When Mn2WGa (space group Fm-3m) is calculated with DFT (r2SCAN), the ε″ (interband, 0.5 eV) is 19, the ε″ (interband, 0.75 eV) is 22, the ε″ (interband, 1 eV) is 23, the ε″ (interband, 1.25 eV) is 23, the ε″ (interband, 1.5 eV) is 20 and the ε″ (interband, 2 eV) is 18. When BaPdAu (space group P$\bar{6}$m2, hexagonal) is calculated with DFT (r2SCAN), the ε″ (interband, 3 eV) is 9.9 and the ε″ (interband, 5 eV) is 4.7. When SrY2Si6 (space group P6/mmm) is calculated with DFT (r2SCAN), the ε″ (interband, 3 eV) is 6.9 and the ε″ (interband, 5 eV) is 8.7. When Cu2MgMnS4 (space group I-42m) is calculated with DFT (r2SCAN), the ε″ (interband, 3 eV) is 4.1 and the ε″ (interband, 5 eV) is 2.7. When Li$_4$LaCu$_3$F$_{12}$ (space group Im$\bar{3}$, cubic) is calculated with r2SCAN+U, the ε″ (interband, 0.5 eV) is 0.00, the ε″ (interband, 0.75 eV) is 0.00, the ε″ (interband, 1 eV) is 0.00, the ε″ (interband, 1.25 eV) is 0.00, the ε″ (interband, 1.5 eV) is 0.00 and the ε″ (interband, 2 eV) is 0.00. When HfZr$_2$Au (space group P4mm, tetragonal) is calculated with DFT (r2SCAN), the ε″ (interband, 3 eV) is 14 and the ε″ (interband, 5 eV) is 7.4. We ran DFT (r2SCAN) on InAl$_5$ (space group C2/m, monoclinic) and found that its ε″ (interband, 0.5 eV) is 222, its ε″ (interband, 0.75 eV) is 92, its ε″ (interband, 1 eV) is 46, its ε″ (interband, 1.25 eV) is 50, its ε″ (interband, 1.5 eV) is 47 and its ε″ (interband, 2 eV) is 20. When Pt$_6$GaSn (space group I$\bar{4}$2m, tetragonal) is calculated with DFT (r2SCAN), the ε″ (interband, 3 eV) is 17 and the ε″ (interband, 5 eV) is 7.6. When BaPd$_3$Zn$_9$ (space group C2/m, monoclinic) is calculated with DFT (r2SCAN), the ε″ (interband, 0.5 eV) is 128, the ε″ (interband, 0.75 eV) is 84, the ε″ (interband, 1 eV) is 45, the ε″ (interband, 1.25 eV) is 26, the ε″ (interband, 1.5 eV) is 18 and the ε″ (interband, 2 eV) is 14. We ran DFT (r2SCAN) on BaAl$_2$Si$_2$ (space group Pnma, orthorhombic) and found that its ε″ (interband, 0.5 eV) is 4.8, its ε″ (interband, 0.75 eV) is 3.1, its ε″ (interband, 1 eV) is 3.6, its ε″ (interband, 1.25 eV) is 4.9, its ε″ (interband, 1.5 eV) is 7.4 and its ε″ (interband, 2 eV) is 19. We ran DFT (r2SCAN) on NbPdSi (space group P2$_1$/m, monoclinic) and found that its ε″ (interband, 3 eV) is 16 and its ε″ (interband, 5 eV) is 9.5. We ran r2SCAN+rVV10 on CaIn$_3$Bi$_4$ (space group C2/m, monoclinic) and found that its ε″ (interband, 0.5 eV) is 117, its ε″ (interband, 0.75 eV) is 73, its ε″ (interband, 1 eV) is 54, its ε″ (interband, 1.25 eV) is 47, its ε″ (interband, 1.5 eV) is 37 and its ε″ (interband, 2 eV) is 27.